[scalar-relativistic CCSD(T)] free pair of neutral potassium and indium atoms, lowest electronic state found, relative to the separated-atom limit (remark: not checked against measurements): interaction energy (1.3 Å apart) = 49.00 eV, interaction energy (1.4 Å apart) = 34.35 eV, interaction energy (1.5 Å apart) = 24.20 eV, interaction energy (1.6 Å apart) = 17.19 eV, interaction energy (1.8 Å apart) = 8.874 eV, interaction energy (2 Å apart) = 4.658 eV